Simulation summary

formula; space group; system; method; remark; result
Cs2NH5; Cm; neutral H vacancy (site 1 of 4), 32-atom cell; mBJ; -; "total spin moment ms of the cell 1 μB; highest spin magnetic moment among all atomic sites 0.007 μB"
barium strontium niobium oxide Ba₃SrNb₂O₉; P-3m1, #164; As_O (6-fold site), 1 of 18 replaced; r2SCAN; doubtful; "total spin moment ms of the cell 0.125 μB; highest spin magnetic moment among all atomic sites 0.057 μB"
La1 Na1 Ni1 O6 W1; P2₁/m, #11; Pb_Na, 1 of 4 replaced; r2SCAN; -; "total spin moment ms of the cell 7 μB; highest spin magnetic moment among all atomic sites 1.621 μB"
Li3ClI2; Imm2; Se substituting for I, 1 in 10; r2SCAN+D3(BJ)-ATM; -; "total spin moment ms of the cell 1 μB; highest spin magnetic moment among all atomic sites 0.545 μB"
W4MoO12; I4/mmm; neutral O interstitial, 34-atom cell; LDA; doubtful; total spin moment ms of the cell 2.847 μB
In4Ga2AlAs7; Cm; neutral As vacancy (site 1 of 7), 42-atom cell; HSE06; doubtful; "total spin moment ms of the cell 0.500 μB; highest spin magnetic moment among all atomic sites 0.068 μB"
lanthanum silver cadmium phosphide LaAgCdP₂; P3m1, #156; neutral v_P (next to 3 Ag, 1 Cd and 3 La), periodic cell with 45 atoms; r2SCAN; doubtful; "total spin moment ms of the cell 0.250 μB; highest spin magnetic moment among all atomic sites 0.026 μB"
Mn1 Sb4 Se7; C2/m, #12; neutral v_Se (next to 1 Mn and 3 Sb), periodic cell with 36 atoms; r2SCAN; not the ground state; "total spin moment ms of the cell 15 μB; highest spin magnetic moment among all atomic sites 4.465 μB"
strontium aluminum bismuth oxide Sr₂AlBiO₆; P2₁/c, #14; neutral v_Bi, periodic cell with 40 atoms; r2SCAN; doubtful: two programs disagree under PBEsol; total spin moment ms of the cell 5 μB
ZrTiMoCu intermetallic; F-43m, #216; Cr_Ti, 1 of 8 replaced; PBEsol; doubtful; total spin moment ms of the cell 2.448 μB
YOCl; R-3m; N substituting for O, 1 in 8; r2SCAN+D3(BJ); -; "total spin moment ms of the cell 1 μB; highest spin magnetic moment among all atomic sites 0.729 μB"
LiNbO3-type ZnTiO₃; R3c, #161; Ag_Zn, doped with 7.14% silver; r2SCAN; -; "total spin moment ms of the cell 1 μB; highest spin magnetic moment among all atomic sites 0.419 μB"